{"compound": "α-cristobalite SiO2(101) with 4.9 single silanols per nm²", "system": "band of the Si-O stretch of OH bonded to Si (mixed with the bend of OH bonded to Si; motion of the slab's own bonds; the lower in wavenumber of 2 such; 3 modes per cell) at the reacting site before the step O-HfCl3* + glycol → O-HfCl2(OCH2CH2OH)* + HCl (earlier: HfCl4 binds at O-H and loses Cl as HCl), 1.6 nm² cell", "method": "r²SCAN+rVV10", "remark": "such values missed their lab check in r2SCAN+rVV10", "harmonic wavenumber (intensity-weighted mean) [cm-1]": 916}